{"formula": "a Si dangling bond (backed by three N) with added O near the interface of Si3N4 on the polar faces of Al0.25Ga0.75N", "case": "1.0 Å into the amorphous Si3N4 from interface 2, the N face, (000-1), of Al0.25Ga0.75N against Si3N4", "xc": "TASK", "remark": "one site in one model; a metastable level in HSE06; a lower structure may be missing; the passivant also bonds to other atoms; its rebonding leaves an atom further out short of a bond; the same calculation in HSE06 missed its lab check", "+1/0 CTL relative to the Al0.25Ga0.75N VBM [eV]": 2.23}